Simulation summary

Crystal & Case & Theory & Remark & Result \\
\hline
low-density amorphous InGaZnO$_{4}$ (5.53 g/cm³) & O atom (bonded to 2 In and 1 Ga; 3.96 Å from the defect) at an O vacancy (charge 0; the missing O was bonded to 2 In and 2 Zn; nearest metals In at 1.6 Å, In at 1.9 Å, Zn at 2.4 Å, Zn at 3.1 Å and Ga at 3.6 Å) & LAK on r2SCAN geometries & such values missed their lab check; a learned potential made the glass & quadrupole coupling C_Q of ¹⁷O 5.64 MHz \\
gaseous Sn(SH)⁺ & singlet, cation of: (sulfanyl)tin & ωB97X-D3(BJ) & - & Hirshfeld charge on the Sn atom 0.92 e; Hirshfeld charge on the sulfanyl ligand 0.08 e \\
Si–H bond breaking by F⁻ attack on Si(GeH$_{3}$)$_{2}$(OH)-H in water (cluster model for SiGe) & 3 additional explicit waters, etchant concentration 1 mol/L, associative mechanism, alternative to the lowest-energy path located & r2SCAN-D4/SMD//B3LYP-D4 & this method missed its lab check & Gibbs energy barrier at 25 °C (largest rise from the reactants or any minimum reached first) 69.0 kJ/mol \\
amorphous SiO2 with 4.1 OH per nm² & adsorbed product of the step O-SiPh(OMe)2* + H2O → O-SiPh(OH)(OMe)* + MeOH (earlier: SiPh(OMe)3 binds at O-H and loses OMe as MeOH), coverage 0.69 per nm² & r2SCAN on r2SCAN+rVV10 geometries & one small patch, and a learned potential made the glass; the surface is metastable, as it has a lower form; the product may have lower forms & shift of the vacuum level by the adsorbate (relative to the adsorbate-free surface) -0.34 eV \\
amorphous oxide with a metal composition of In:Ga:Zn = 3:1:2 & O atom (neighbours In at 2.08 Å (which has 6 O), In at 2.14 Å (5 O), In at 2.15 Å (5 O), In at 2.63 Å (5 O); 2.65 Å from the defect) at an O vacancy (charge 0; the missing O was bonded to 3 In; nearest metals In at 1.8 Å, In at 1.8 Å, In at 2.1 Å, Ga at 3.6 Å and Zn at 3.7 Å) & r²SCAN & such values missed their lab check; a learned potential made the glass & quadrupole coupling C_Q of ¹⁷O 3.51 MHz; field-gradient asymmetry η 0.42 \\
gas-phase ion-pair formation e⁻ + WMe4 → WMe3⁺ + CH3⁻ + e⁻ & - & PBE0-D3(BJ)//ωB97X-D3(BJ) & not checked against measurements; a ground state's spin is unsure & thermochemical threshold energy at 0 K 9.89 eV \\
antipolar orthorhombic (Pbca) HfO$_{2}$ co-doped with 6.25 cat.% Y and 6.25 cat.% Nb & fully relaxed, single Hf$_{28}$Y$_{2}$Nb$_{2}$O$_{64}$ SQS & LDA & not checked against measurements & shortest edge of the pseudocubic cell 4.960 Å; middle edge of the pseudocubic cell 5.012 Å; longest edge of the pseudocubic cell 5.182 Å \\
one added water molecule (whole or as two hydroxyls) in amorphous In-Ga-Zn oxide (In:Ga:Zn = 1:1:2) & charge 0, as two hydroxyls, with O bonded to Ga at 1.87 Å, Zn at 2.03 Å, and O bonded to Zn at 2.04 Å, Zn at 2.19 Å, In at 2.19 Å & r²SCAN & a learned potential made the glass & highest harmonic wavenumber of the defect's atoms, with the host held 3412 cm-1; mean Bader charge of that O -1.29 e \\